{"formula": "gadolinium molybdate", "sg": "C2/c", "xc": "DFT-r2SCAN", "1D u_rms(Gd) at 298 K [angstrom]": 0.078, "1D u_rms(Mo) at 298 K [angstrom]": 0.089, "1D u_rms(O) at 298 K [angstrom]": 0.108}
{"formula": "Na3Li3In2F12", "sg": "Ia-3d", "xc": "DFT-r2SCAN", "1D u_rms(Na) at 298 K [angstrom]": 0.135, "1D u_rms(Li) at 298 K [angstrom]": 0.124, "1D u_rms(In) at 298 K [angstrom]": 0.099, "1D u_rms(F) at 298 K [angstrom]": 0.128}
{"formula": "B2 TiRu", "sg": "Pm-3m", "xc": "DFT-r2SCAN", "1D u_rms(Ti) at 298 K [angstrom]": 0.061, "1D u_rms(Ru) at 298 K [angstrom]": 0.053}
{"formula": "Ra2MgMoO6", "sg": "Fm-3m", "xc": "DFT-r2SCAN", "1D u_rms(Ra) at 298 K [angstrom]": 0.072, "1D u_rms(Mg) at 298 K [angstrom]": 0.082, "1D u_rms(Mo) at 298 K [angstrom]": 0.056, "1D u_rms(O) at 298 K [angstrom]": 0.079}
{"formula": "Cs3AlGe2O7", "sg": "C2/c", "xc": "DFT-r2SCAN", "1D u_rms(Cs) at 298 K [angstrom]": 0.143, "1D u_rms(Al) at 298 K [angstrom]": 0.101, "1D u_rms(Ge) at 298 K [angstrom]": 0.100, "1D u_rms(O) at 298 K [angstrom]": 0.131}
{"formula": "CsLi2(OH)3", "sg": "P21/m", "xc": "DFT-r2SCAN", "1D u_rms(Cs) at 298 K [angstrom]": 0.135, "1D u_rms(Li) at 298 K [angstrom]": 0.131, "1D u_rms(O) at 298 K [angstrom]": 0.135, "1D u_rms(H) at 298 K [angstrom]": 0.187}
{"formula": "Zn3BeO4", "sg": "I-42m", "xc": "DFT-r2SCAN", "1D u_rms(Zn) at 298 K [angstrom]": 0.081, "1D u_rms(Be) at 298 K [angstrom]": 0.077, "1D u_rms(O) at 298 K [angstrom]": 0.076}
{"formula": "Ca4YO(BO3)3", "sg": "Cm", "xc": "DFT-r2SCAN", "1D u_rms(Ca) at 298 K [angstrom]": 0.092, "1D u_rms(Y) at 298 K [angstrom]": 0.078, "1D u_rms(B) at 298 K [angstrom]": 0.080, "1D u_rms(O) at 298 K [angstrom]": 0.104}